[r²SCAN+rVV10] cubic SrMgZnTe (F-43m): hyperbolic window width ΔE = 0.00 eV, C* value in CIELAB colour space = 10, color coordinate L* = 70, redness (a*) = 4, CIELAB b* = -9, lowest of the three principal plasma energies = 3.86 eV
[r²SCAN] tetragonal MgCu3Al4Sn (I-4m2): hyperbolic window width ΔE = 0.00 eV, C* value in CIELAB colour space = 8, color coordinate L* = 77, redness (a*) = 0.00, CIELAB b* = -8, lowest of the three principal plasma energies = 6.34 eV
[r²SCAN] hexagonal ScRh6P4 (P-6): hyperbolic window width ΔE = 0.00 eV, C* value in CIELAB colour space = 4, color coordinate L* = 76, redness (a*) = -3, CIELAB b* = 1, lowest of the three principal plasma energies = 1.46 eV
[r²SCAN] YNiSn (P-62m): hyperbolic window width ΔE = 0.00 eV, C* value in CIELAB colour space = 9, color coordinate L* = 74, redness (a*) = 9, CIELAB b* = 1, lowest of the three principal plasma energies = 2.36 eV
[r²SCAN] NiPtIn2Sn2 (P-4m2): hyperbolic window width ΔE = 0.00 eV, C* value in CIELAB colour space = 8, color coordinate L* = 80, redness (a*) = -4, CIELAB b* = -7, lowest of the three principal plasma energies = 5.82 eV
[r²SCAN] cubic CuZnGe (F-43m): hyperbolic window width ΔE = 0.00 eV, C* value in CIELAB colour space = 23, color coordinate L* = 74, redness (a*) = 12, CIELAB b* = -20, lowest of the three principal plasma energies = 8.16 eV
[r²SCAN+rVV10] cubic PtInGa (F-43m): hyperbolic window width ΔE = 0.00 eV, C* value in CIELAB colour space = 33, color coordinate L* = 86, redness (a*) = 1, CIELAB b* = 33, lowest of the three principal plasma energies = 8.14 eV
[r²SCAN] orthorhombic CaCd2 (Imma): hyperbolic window width ΔE = 0.00 eV, C* value in CIELAB colour space = 4, color coordinate L* = 86, redness (a*) = -1, CIELAB b* = 4, lowest of the three principal plasma energies = 4.79 eV